Calculated properties

crystal  symmetry  case  theory  average nearest-neighbour interatomic distance [Å]  slab thickness between the outermost nuclei [Å]  shortest interatomic distance [Å]
(010)-oriented Ca6Pd5Ag surface  #65  7.4 Å film  r²SCAN  2.964  5.206  2.868